First-principles data

| formula | symmetry | theory | result |
|---|---|---|---|
| D024 DyAl3 | - | r²SCAN | mean atoms-in-molecules (AIM) basin volume for Dy 17.3 Å³; mean atoms-in-molecules (AIM) basin volume for Al 19.7 Å³ |
| K1 Li3 O4 Pb1 | P-1 | r²SCAN | elastic tensor component C45 3.7 GPa; elastic tensor component C46 -4.3 GPa; elastic tensor component C56 5.0 GPa |
| Bi1 Co2 F9 | C2 | r²SCAN+U shifted to the HSE06 gap | refractive index n at 31° from [100] (λ = 589 nm) 1.72; index of refraction along b at a wavelength of 589 nm 1.75; n (λ = 589 nm, E at 32° to c) 1.83 |
| Cs1 F6 Li1 Nb1 | P312 | r²SCAN | energy above the convex hull 46 meV atom⁻¹; cohesive energy 4.79 eV/atom; density 3.48 g/cm3 |